| Compound | Symmetry | experiment | Theory | Result |
|---|---|---|---|---|
| KNiCl3 | Pm-3m | - | r²SCAN+U | maximum local magnetic moment 1.64 Bohr magnetons; spontaneous magnetization 0.00 T; magnetic energy difference ΔE = E_other − EFM (lowest-energy other order) -139 meV per magnetic atom |
| monoclinic Na3Mn4O8 | C2/m, monoclinic | - | DFT (PBE) | maximum local magnetic moment 3.09 Bohr magnetons; spontaneous magnetization 0.07 T; magnetic energy difference ΔE = E_other − EFM (lowest-energy other order) -129.8 meV per magnetic atom |
| tetragonal Sr2MnReO6 | I4/mmm, tetragonal | Sr2MnReO6 (double perovskite, P21/c): saturation moment per atom = 0.28 μB (4.2 K, at 5 T) | DFT (r2SCAN) | maximum local magnetic moment 3.52 Bohr magnetons; spontaneous magnetization 0.28 T; Fermi-level spin polarization magnitude 60 %; magnetic energy difference ΔE = E_other − EFM (lowest-energy other order) 16 meV per magnetic atom |
| tetragonal NaCrOS | I4_1md, tetragonal | - | DFT (r2SCAN) | maximum local magnetic moment 2.53 Bohr magnetons; spontaneous magnetization 0.64 T; magnetic energy difference ΔE = E_other − EFM (lowest-energy other order) 6 meV per magnetic atom |